| Formula | Space group | Case | Theory | Result |
|---|---|---|---|---|
| Ba2MgBi2 | Cmc2_1 | - | PET-OMat-S (machine-learned potential) | Hill shear modulus 13.49 GPa; VRH Young's modulus 34.26 GPa; Hill-averaged Poisson ratio 0.270; polycrystalline longitudinal sound velocity 2.729 km/s; aggregate shear-wave velocity V_S 1.533 km/s; Debye temperature from elastic constants 146.7 K |
| C8H24Ga2N2 | P2_1/c | - | rVV10 | Hill shear modulus 4.39 GPa; VRH Young's modulus 11.54 GPa; Hill-averaged Poisson ratio 0.314 |
| Co2AgS4 | Fd-3m | - | SevenNet-0 (machine-learned potential) | Hill shear modulus 23.18 GPa; VRH Young's modulus 64.40 GPa; C11 118.0 GPa; C12 86.18 GPa; C44 29.81 GPa; Hill-averaged Poisson ratio 0.389 |
| CsAsCl6 | F-43m | on the lattice of CsVCl6 | r2SCAN meta-GGA | Hill shear modulus 2.95 GPa; VRH Young's modulus 7.88 GPa; C11 10.02 GPa; C12 6.87 GPa; C44 4.48 GPa |
| Al2B3N5 | I-4m2 | - | DFT (PBEsol) | Hill shear modulus 206.9 GPa; VRH Young's modulus 501.7 GPa; C11 640.8 GPa; C12 40.92 GPa; C13 170.2 GPa |
| In3AlSb3P | P3m1 | - | PET-OMAD-S (machine-learned potential) | Hill shear modulus 22.08 GPa; VRH Young's modulus 57.35 GPa; C11 76.60 GPa; C12 35.02 GPa; C13 27.44 GPa; C33 94.04 GPa |
| Ta2InSe2S2 | Cm | - | PET-OMat-S (machine-learned potential) | Hill shear modulus 18.23 GPa; VRH Young's modulus 47.48 GPa; maximum zone-centre vibrational frequency of the computational cell 346.2 cm-1; total energy with respect to the Imm2-ordered phase 3.899 meV/atom; Hill-averaged Poisson ratio 0.302; polycrystalline longitudinal sound velocity 3.035 km/s |
| tetraarsenic triselenide | R-3m | - | rev-vdW-DF2 | Hill shear modulus 29.24 GPa; VRH Young's modulus 72.66 GPa; C11 114.3 GPa; C12 34.89 GPa; C13 31.61 GPa; C33 45.15 GPa |
| NiAl2Cu5 | Pmmm | - | PET-OMat-S (machine-learned potential) | Hill shear modulus 38.57 GPa; VRH Young's modulus 105.7 GPa; Hill-averaged Poisson ratio 0.371; polycrystalline longitudinal sound velocity 5.088 km/s; aggregate shear-wave velocity V_S 2.305 km/s; Debye temperature from elastic constants 335.1 K |
| Ga2PN | Pmc2_1 | - | GAM | Hill shear modulus 67.98 GPa; VRH Young's modulus 167.4 GPa; Hill-averaged Poisson ratio 0.231; Vickers hardness (empirical model) 10.27 GPa; polycrystalline longitudinal sound velocity 6.422 km/s |
| MgCd3SeTe3 | R3m | - | PET-MAD-S 1.6+D3(BJ) (machine-learned potential) | Hill shear modulus 13.75 GPa; VRH Young's modulus 37.19 GPa; C11 63.74 GPa; C12 32.37 GPa; C13 28.56 GPa; C33 70.61 GPa |
| Co2Pt3Ni2 | R3m | - | MACE-MPA-0 (machine-learned potential) | Hill shear modulus 82.69 GPa; VRH Young's modulus 220.2 GPa; C11 370.6 GPa; C12 170.7 GPa; C13 138.7 GPa; C33 330.7 GPa |
| BiSF | P63mc | - | PET-MAD-S 1.6+D3(BJ) (machine-learned potential) | Hill shear modulus 20.90 GPa; VRH Young's modulus 55.44 GPa; energy difference ΔE with respect to the Pnma phase 69.87 meV/atom; Hill-averaged Poisson ratio 0.326; polycrystalline longitudinal sound velocity 3.469 km/s; aggregate shear-wave velocity V_S 1.762 km/s |
| InSe2 | P1 | - | r2SCAN meta-GGA | Hill shear modulus 8.08 GPa; VRH Young's modulus 20.88 GPa; Hill-averaged Poisson ratio 0.293; polycrystalline longitudinal sound velocity 2.313 km/s; aggregate shear-wave velocity V_S 1.252 km/s |
| La2Co3Ga | R-3m | - | MACE-MPA-0 (machine-learned potential) | Hill shear modulus 24.14 GPa; VRH Young's modulus 66.68 GPa; C11 135.9 GPa; C12 60.36 GPa; C13 72.40 GPa; C33 166.5 GPa |
| Zn2AuAl | P4/mmm | - | MACE-MPA-0 (machine-learned potential) | Hill shear modulus 14.43 GPa; VRH Young's modulus 40.82 GPa; C11 97.61 GPa; C12 69.04 GPa; C13 66.46 GPa; C33 117.2 GPa |